Computed values

| Formula | Space group | Theory | Remark | Energy relative to the I-4m2 order [meV/atom] |
|---|---|---|---|---|
| GeSc2Te4 | Cccm | RPBE | doubtful: it includes the strain energy of another functional's geometry | 10.19 |